Formula & System & Functional & Remark & Result \\
\hline
the aqueous cleavage of the Si-O bond of Si(OSiH3)3-OH (a cluster model of SiO2) by NH3 & 3 further explicit waters, etchant at 1 mol/L, associative path & PBE0-D3(BJ)/SMD//B3LYP-D4 & this method missed its lab check & Gibbs free energy of the fourth transition state (Si-O bond cleavage) relative to the separated reactants at 25 °C 101.0 kJ/mol; ΔG of the product complex vs. separated reactants (25 °C) 68.3 kJ/mol \\
the aqueous cleavage of the Si-N bond of SiF2-NH in the ring SiF2NH(SiH2NH) (a cluster model of silicon nitride) by H3PO4 & 3 further explicit waters, etchant at 1 mol/L, associative path & ωB97M-V/C-PCM//B3LYP-D4 & this method missed its lab check & Gibbs free energy of TS4 (Si–O bond formation) relative to the separated reactants at 25 °C -16.7 kJ/mol; free energy ΔG of the fourth reaction intermediate referenced to infinitely separated reactants (adduct, 25 °C) -100.4 kJ/mol; relative Gibbs energy of transition state 5 (Si–N scission, 25 °C, separated reactants = 0) -88.4 kJ/mol; ΔG of the product complex vs. separated reactants (25 °C) -83.9 kJ/mol \\
Si–O bond-breaking reaction of H3PO4 with the gallium silicate cluster SiF3-OGa(OH)2(H2O) in water & associative pathway, 3 additional explicit waters, etchant concentration 1 mol/L & ωB97M-V/SMD//B3LYP-D4 & this method missed its lab check; in ωB97M-V/SMD it lies below a neighboring minimum, so is no barrier from that side; includes the metal's uptake of water; the metal may hold too few waters; forms with a further bridge, which can be much lower, were left out & ΔG(isolated reactants → TS4 with 2 H transfers) at 25 °C -19.1 kJ/mol \\
Si-N bond breaking by H2O (aqueous, Si3N4 cluster model SiF3-NHSiF3) & 3 additional explicit water molecules, pure water, associative mechanism & ωB97M-V/C-PCM//B3LYP-D4 & this method missed its lab check & Gibbs free energy of the fourth transition state (Si-N bond cleavage) relative to the separated reactants at 25 °C -2.3 kJ/mol; ΔG of the product complex vs. separated reactants (25 °C) -13.8 kJ/mol \\